First-principles data

Crystal; Space group; Theory; Remark; Electron effective mass [mₑ]
InAl2Ga2As5; Imm2; DFT (PBEsol); -; 0.05
tetragonal CsAlTe2; I4/mcm; DFT (r2SCAN); doubtful; 0.43